Computed values

bare (111)-oriented copper surface, Si atom (bonded to 4 O) of intact adsorbed Si(OMe)4, adsorbed at a surface density of 1.14 × 10¹⁴ per cm² by r²SCAN on r²SCAN+rVV10 geometries → Bader charge of Si (ground state) 3.19 e
bare Ta(110), Si atom (in SiH3; bonded to 3 H, and to 3 Ta of the surface; one of 2 alike) of the adsorbed product of the step Si2H6 → SiH3* + SiH3*, coverage 0.81 per nm² by r²SCAN on r²SCAN+rVV10 geometries (remark: the product may have lower forms) → Bader charge of Si (ground state) 1.11 e, Bader charge of Si (with the core hole, counting its charge) 0.19 e, adsorbate's gain of Bader electrons with the core hole (which overstates the charge transfer) 1.01
hydrogen-terminated silicon (111) with one hydrogen atom on each outermost silicon atom, surface Si atom (bonded to 3 Si, and to S of the adsorbate; 0.6 Å below the adsorbate-free surface's top heavy atom) beside adsorbed atomic S, adsorbed at a surface density of 0.87 × 10¹⁴ per cm² by r²SCAN on r²SCAN+rVV10 geometries (remark: at best metastable, as a reacted form is lower; a bond of the surface opens) → Bader charge of Si (ground state) 0.36 e, Bader charge of Si (with the core hole, counting its charge) -0.86 e
α-cristobalite SiO2(101) surface with 4.9 single silanol groups per nm², Si atom (in Cl2Si; bonded to 2 Cl, and to 2 O of the surface) of the adsorbed product of the step O-H* + O-SiCl3* → (O)2SiCl2* + HCl (earlier: SiCl4 binds at O-H and loses Cl as HCl), adsorbed at a surface density of 0.61 × 10¹⁴ per cm² by r²SCAN on r²SCAN+rVV10 geometries (remark: the product may have lower forms) → Bader charge of Si (ground state) 3.09 e, Bader charge of Si (with the core hole, counting its charge) 2.95 e, adsorbate's gain of Bader electrons with the core hole (which overstates the charge transfer) 0.42
clean AlN(10-10) surface, Si atom (bonded to 3 Cl and Si; one of 2 alike) of intact adsorbed Si2Cl6, adsorbed at a surface density of 1.08 × 10¹⁴ per cm² by r²SCAN on r²SCAN+rVV10 geometries (remark: at best metastable, as a reacted form is lower) → Bader charge of Si (ground state) 2.19 e
clean NiSi(010) slab (Miller indices referred to the Pnma cell with b shortest), surface Si atom (bonded to 4 Ni and Si, and to C of the adsorbate; level with the adsorbate-free surface's top heavy atom) beside intact adsorbed RuCp2, adsorbed at a surface density of 0.89 × 10¹⁴ per cm² by r²SCAN on r²SCAN+rVV10 geometries (remark: the thin slab distorts; the surface is metastable, as it has a lower form; partly dissociated, with a bond stretched by over 18%) → Bader charge of Si (ground state) 0.82 e, Bader charge of Si (with the core hole, counting its charge) -0.05 e
4H-SiC (space group P63mc, No. 186), S_C–O_C complex, 4H host, defect of charge +2 at the C site having 4 Si atoms 1.89 Å away by r2SCAN → Bader charge of Si (one atom 1.7 Å from the defect's centre) 1.97 e, Bader charge of Si (mean over 2 atoms 2.5 Å from the defect's centre, the lower in value of 2 sorts there) 2.73 e, Bader charge of Si (mean over 2 atoms 2.5 Å from the defect's centre, the higher in value of 2 sorts there) 2.83 e, Bader charge of C (mean over 2 atoms 2.6 Å from the defect's centre) -2.75 e, Bader charge of C (mean over 2 atoms 2.9 Å from the defect's centre) -2.70 e, Bader charge of C (one atom 3.4 Å from the defect's centre) -2.71 e
pristine (001) facet of C54-type TiSi2, surface Si atom (bonded to Si and 4 Ti, and to Ti of the adsorbate; 0.1 Å below the adsorbate-free surface's top heavy atom; one of 2 alike) beside intact adsorbed TiF4, adsorbed at a surface density of 0.64 × 10¹⁴ per cm² by r²SCAN on r²SCAN+rVV10 geometries (remark: the thin slab distorts; the surface is metastable, as it has a lower form) → Bader charge of Si (ground state) -0.68 e, Bader charge of Si (with the core hole, counting its charge) -1.14 e
GaN, Si_Ga–Al_Ga complex, charge +1, atom: Si with 4 N at 1.78 to 1.79 Å, part of the defect by r2SCAN → Bader charge of Si (ground state) 3.04 e
bare (111)-oriented palladium surface, Si atom (in ClSi; bonded to Cl, and to 3 Pd of the surface) of reacted Si2Cl6 (split into Cl3Si (on Pd), 2 × Cl (on Pd) and ClSi (on Pd)), adsorbed at a surface density of 0.95 × 10¹⁴ per cm² by r²SCAN on r²SCAN+rVV10 geometries (remark: other products may be lower) → Bader charge of Si (ground state) 1.88 e, Bader charge of Si (with the core hole, counting its charge) 0.88 e, adsorbate's gain of Bader electrons with the core hole (which overstates the charge transfer) 1.78
bare (110)-oriented tungsten surface, Si atom (in SiH; bonded to H, and to 3 W of the surface) of the adsorbed product of the step SiH3(NiPr2) → SiH3* + NiPr2*, adsorbed at a surface density of 0.88 × 10¹⁴ per cm² by r²SCAN on r²SCAN+rVV10 geometries (remark: the product may have lower forms) → Bader charge of Si (ground state) 1.01 e, Bader charge of Si (with the core hole, counting its charge) 0.09 e, adsorbate's gain of Bader electrons with the core hole (which overstates the charge transfer) 1.60
clean Ge(100)-p(2×2) surface with asymmetric dimers, Si atom (in Cl5Si2; bonded to 3 Cl and Si) of reacted Si2Cl6 (split into Cl5Si2 (on Ge) and Cl (on Ge)), adsorbed at a surface density of 0.78 × 10¹⁴ per cm² by r²SCAN on r²SCAN+rVV10 geometries (remark: other products may be lower) → Bader charge of Si (ground state) 2.07 e, Bader charge of Si (with the core hole, counting its charge) 1.34 e, adsorbate's gain of Bader electrons with the core hole (which overstates the charge transfer) 0.36
amorphous SiO2 layer between (110)-oriented molybdenum electrodes with an additional 1.8 oxygen atoms per square nanometre, Si atom (bonded to 3 O at 1.65 to 1.71 Å and 1 C at 1.84 Å; bonded to the added C; 3.0 Å into the amorphous SiO2 from the electrode's outer plane) at C on O's site (1.4 Å outside the electrode's outer plane) in a stack by r2SCAN (remark: one small model of the interface; the stack has a lower, rebuilt form) → Bader charge of Si (ground state) 3.19 e, gain of electrons on the atom with a core hole (in the bands within about 1 eV of the Fermi level) 0.03
bare Si0.5Ge0.5(100), with buckled dimers (p(2×2)), surface Si atom (bonded to Si and 2 Ge, and to S of the adsorbate; 0.7 Å below the adsorbate-free surface's top heavy atom) beside intact adsorbed H2S, coverage 0.82 per nm² by r²SCAN on r²SCAN+rVV10 geometries (remark: one random arrangement of the alloy; at best metastable, as a reacted form is lower) → Bader charge of Si (ground state) 0.26 e, Bader charge of Si (with the core hole, counting its charge) -0.47 e
clean (0001) surface of β-Si3N4, surface Si atom (bonded to 3 N, and to O of the adsorbate; 0.3 Å below the adsorbate-free surface's top heavy atom) beside the adsorbed product of the step AlMe2(OiPr) → AlMe(OiPr)* + Me*, adsorbed at a surface density of 0.67 × 10¹⁴ per cm² by r²SCAN on r²SCAN+rVV10 geometries (remark: the surface is metastable, as it has a lower form; the product may have lower forms) → Bader charge of Si (ground state) 3.07 e, Bader charge of Si (with the core hole, counting its charge) 3.04 e
HfSiO4 (space group I41/amd), Si on Hf's site next to Ti on Hf's site, charge 0, atom: Si with 5 O at 1.72 to 1.91 Å and 1 Si at 2.55 Å, part of the defect by r2SCAN → Bader charge of Si (ground state) 3.19 e, change in the Bader charge of Si (from the perfect crystal) 0.00 e
Al2O3 (space group R-3c, No. 167), cleavage through a sheet of Si on Al sites in the (01-12) plane, corundum-type structure, 2.05 Si per nm² or 1 per 2 primitive cells of the plane, neutral cell, cut between atomic planes 1.35 Å apart, with O outermost on both sides, with Si in the crystal before cleaving by r2SCAN → Bader charge of Si 2.44 e, shortest Si-O distance 1.728 Å, magnetic moment of Si 0.39 μB, expansion normal to the sheet 0.06 Å
clean m-ZrO2(-111), Si atom (bonded to 3 H and N, and to O of the surface) of intact adsorbed SiH3(NiPr2), adsorbed at a surface density of 0.75 × 10¹⁴ per cm² by r²SCAN on r²SCAN+rVV10 geometries → Bader charge of Si (ground state) 2.87 e, Bader charge of Si (with the core hole, counting its charge) 2.34 e, adsorbate's gain of Bader electrons with the core hole (which overstates the charge transfer) 0.33
hydroxyl-covered m-HfO2(-111) with terminal OH at 2.3/nm², bridging OH at 2.3/nm² and H2O at 2.3/nm², Si atom (in Cl4Si2; bonded to Cl and Si, and to 2 O of the surface) of reacted Si2Cl6 (split into Cl4Si2 (on O) and 2 × Cl (on Hf)), adsorbed at a surface density of 0.76 × 10¹⁴ per cm² by r²SCAN on r²SCAN+rVV10 geometries (remark: other products may be lower) → Bader charge of Si (ground state) 2.42 e, Bader charge of Si (with the core hole, counting its charge) 1.80 e, adsorbate's gain of Bader electrons with the core hole (which overstates the charge transfer) 0.42
VN (space group P-6m2, No. 187), silicon diffusing by the vacancy mechanism, N-site substitutional–vacancy pair, vacancy also on the N site by r2SCAN (remark: a structure wasn't relaxed in its final electronic state) → Bader charge of Si (in the lowest state) -0.45 e, magnetic moment of Si (in the lowest state) 0 μB, relaxation volume (in the lowest state) 11.8 Å³, shortest Si-V distance (in the lowest state) 2.18 Å, shortest Si-N distance (in the lowest state) 2.76 Å
bare Ru(0001), Si atom (bonded to 3 O and C) of intact adsorbed Si(nPr)(OMe)3, coverage 0.63 per nm² by r²SCAN on r²SCAN+rVV10 geometries → Bader charge of Si (ground state) 3.07 e, Bader charge of Si (with the core hole, counting its charge) 2.86 e, adsorbate's gain of Bader electrons with the core hole (which overstates the charge transfer) 0.40
hexagonal La2O3, Si_La–F_O complex, charge 0, on the O site with 4 La at 2.37 to 2.45 Å, atom: Si with 3 O at 1.72 to 1.82 Å, part of the defect by r2SCAN → Bader charge of Si (ground state) 1.78 e
bare Al(111), Si atom (in SiH3; bonded to 3 H, and to Al of the surface) of the adsorbed product of the step SiH4 → SiH3* + H*, coverage 0.91 per nm² by r²SCAN on r²SCAN+rVV10 geometries (remark: the product may have lower forms) → Bader charge of Si (ground state) 1.43 e, Bader charge of Si (with the core hole, counting its charge) 0.80 e, adsorbate's gain of Bader electrons with the core hole (which overstates the charge transfer) 0.58
TaN (space group P-62m, No. 189), silicon diffusing by the vacancy mechanism, Ta-site substitutional–vacancy pair, vacancy also on the Ta site by r2SCAN → Bader charge of Si (in the lowest state) 1.98 e, magnetic moment of Si (in the lowest state) 0 μB, relaxation volume (in the lowest state) -6.4 Å³, shortest Si-N distance (in the lowest state) 1.79 Å